GGA-PBEsol run on NbAl (P6₃/mmc) finished: volume = 17 Å³ per atom
r²SCAN run on hexagonal Ga2S3 (P61), -1% biaxial strain in the (0001) plane finished: computed band gap = 2.3 eV; vs expt.: unstrained Ga2S3 (Cc): band gap 3.2 eV
PBEsol+DMFT run on LiVPtZn (F4̄3m), using the LiNbPtZn cell parameters finished: largest lasting moment of a d shell in the paramagnet = 0.602 μB, largest instantaneous moment of a d shell = 2.289 μB, mass enhancement of the quasiparticles = 1.488
optB88-vdW run on Li₂CdGeBr₆ (R3) (remark: without LO-TO splitting) finished: highest zone-center phonon = 258 cm⁻¹
PET-OMAD-S (machine-learned potential) run on anti-Ruddlesden–Popper Ca₄As₂O (I4/mmm) finished: elastic constant C44 = 39.05 GPa, Poisson's ratio (Hill average) = 0.208, longitudinal speed of sound in a polycrystal = 5.755 km/s, transverse speed of sound in a polycrystal = 3.495 km/s, elastic Debye temperature = 409.8 K
GGA-PBEsol run on FrAg₃S₂ (P3̄m1) finished: formation energy = -0.4 eV per atom
r²SCAN run on SbTe₅ (P2/m), +3% biaxial (001) strain at constant perpendicular cell length finished: mean distance to the nearest neighbour = 2.989 Å, shortest distance from Sb to its first shell of neighbours = 3.106 Å, longest distance from Sb to its first shell of neighbours = 3.176 Å
LAK run on BaMnWO₆ (P312), -2% [112̄0] uniaxial strain finished: magnetic moment = 0.3 μB per atom
HISS run on Ca₂PdZn₂ (Immm) finished: density of states within about 0.2 eV of the Fermi level = 0.411 states/eV per atom
GGA-PBEsol run on In4BP5 (R3m) finished: volume = 23 Å³ per atom
GGA-PBEsol run on Zn₄S₃Se (P4̄m2), under an applied pressure of 8 GPa finished: static dielectric constant = 8
B3LYP run on Zn₃SSe₂ (I4̄m2), +2.4% (001) biaxial strain finished: computed smallest direct gap = 2.725 eV
GGA-PBEsol run on TiMoN (P4/nmm), using the HfMoN cell parameters finished: density of states within about 0.2 eV of the Fermi level = 0.628 states/eV per atom
HISS run on Pb₂CdSnTe₄ (R3m) finished: computed band gap = 0.7 eV
r²SCAN run on Ag2MgSiO4 (C2/m) (remark: without LO-TO splitting) finished: highest zone-center phonon = 736 cm⁻¹
mTASK run on Ba₃CaTe₄ (P4/mmm) finished: hole mass (harmonic mean over directions) = 0.532 m_e
SCAN run on LiZn₂AlSe₄ (I4̄2m) finished: computed smallest direct gap = 2.492 eV
PET-OMAD-S (machine-learned potential) run on TiPtSi (F-43m), at 2 GPa finished: mean lattice thermal conductivity at 300 K = 30.85 W/(m K), mean lattice thermal conductivity at 300 K with a single isotope of each element = 32.45 W/(m K)
HSE run on RbSnInBr₄Cl₂ (C2), -0.8% (001) biaxial strain finished: computed smallest direct gap = 3.383 eV
PET-OMAD-S (machine-learned potential) run on Ta₃Au (Cmmm) finished: bulk modulus = 190 GPa
HSE run on Sr₂Zn₃CdO₆ (C2) finished: mean distance from the Sr site to its 8 nearest neighbours = 2.711 Å
HSE run on Zr2Ti2Ru (R-3m) finished: computed band gap = 0.0 eV
GGA-PBEsol run on ScIrSn (F4̄3m) finished: density of states within about 0.2 eV of the Fermi level = 1.147 states/eV per atom, mean Fermi velocity = 3.209 10⁵ m/s, shear modulus (Hill average) = 38.31 GPa, Young's modulus (Hill average) = 104.5 GPa, elastic constant C11 = 191.5 GPa, elastic constant C12 = 96.77 GPa
evGW@r²SCAN run on KRb₂TlCl₆ (R3̄) finished: computed smallest direct gap = 6.055 eV
BEEF-vdW run on CdPbTeO₆ (P312) finished: lowest optical phonon at the zone centre (negative if imaginary) = 70.03 cm⁻¹
PBEsol+DMFT run on BaRh2Sn (R-3m) finished: largest lasting moment of a d shell in the paramagnet = 0.075 μB, largest instantaneous moment of a d shell = 1.105 μB, mass enhancement of the quasiparticles = 1.159
SOGGA run on BeCdO2 (I-42d), at 3 GPa finished: volume = 10 Å³ per atom
r²SCAN run on Ta₄Au (Fmmm), -2% (010) biaxial strain finished: density of states within about 0.2 eV of the Fermi level = 0.840 states/eV per atom, energy relative to the unstrained cell = 15.17 meV/atom, mean in-plane stress, positive in tension = -6.809 GPa
HSE run on SnGe7Si4 (P1) (remark: doubtful: it includes the strain energy of another functional's geometry) finished: formation energy = 0.0 eV per atom
r²SCAN+D3(BJ) run on LaFBrI (R3m) finished: computed band gap = 3.3 eV
HSE run on YTi₂TaO₈ (I4̄m2) finished: computed smallest direct gap = 4.316 eV
WC run on TiSiC₂ (R3m) finished: volume = 12 Å³ per atom